According to GGA-PBEsol, ZnGa2Po4 [I-42m] has a lattice constant a of 6.079 Å, a lattice constant c of 12.21 Å, a density of 7.662 g/cm³, a mean distance to the nearest neighbour of 2.734 Å and a mean distance from Po to its 3 nearest neighbours of 2.739 Å.